Calculated properties

1. 4H-SiC in P63mc, Te on C's site, 4H polytype, quasi-cubic (k) C site, charge +2, no free-carrier scattering, 1e20 defects/cm³: r²SCAN + T-matrix and Boltzmann transport (remark: this method missed its lab check on dopants that give free carriers; the defect's scattering is probably a little low) average phonon-defect scattering rate at 2 THz due to force-constant changes only 0.095 ns⁻¹, average phonon-defect scattering rate at 3 THz due to force-constant changes only 0.55 ns⁻¹, average phonon-defect scattering rate at 4 THz due to force-constant changes only 2.2 ns⁻¹, average phonon-defect scattering rate at 6 THz due to force-constant changes only 95 ns⁻¹, average phonon-defect scattering rate at 8 THz due to force-constant changes only 130 ns⁻¹, average phonon-defect scattering rate at 12 THz due to force-constant changes only 110 ns⁻¹